sinoite (disilicon dinitride oxide), silicon–oxygen divacancy, charge 0, spin 1, about C1 symmetry, nucleus: Si with 1 O at 1.62 Å and 3 N at 1.70 to 1.74 Å, 3.4 Å from the atom with the most spin | r2SCAN on HSE06 geometries (remark: the ground state is unsure) | spin-up minus spin-down electron count in the atom's Voronoi cell 0.000 electrons
zinc blende AlN with La on 16.7% of the cation sites, stress-free, one quasi-random Al40La8N48 cell | HSE06 on r2SCAN+rVV10 geometries (remark: not checked against measurements) | valence band offset relative to the wurtzite phase (anion-aligned) -0.08 eV | shift of the conduction band minimum from its wurtzite-phase value, referenced to the anions -0.16 eV
a-InGaZnO (In:Ga:Zn = 10:1:1), O atom (bonded to 3 In; 3.38 Å from the defect) at an O vacancy (charge +2; the missing O was bonded to 4 In; nearest metals In at 2.1 Å, In at 2.4 Å, In at 2.6 Å, In at 2.6 Å and Zn at 3.4 Å) | r2SCAN meta-GGA (remark: such values missed their lab check; a learned potential made the glass) | oxygen-17 quadrupolar coupling C_Q 4.95 MHz | asymmetry parameter η of the electric field gradient tensor 0.28
gas-phase dissociative ionization e⁻ + Ti(MeCp)I3 → Ti(MeCp)I2 + I⁺ + 2 e⁻ | ωB97M-V//ωB97X-D3(BJ) (remark: not checked against measurements; far from the other functionals; includes a large, rough spin-orbit shift) | reaction threshold energy from thermochemistry at 0 K 12.24 eV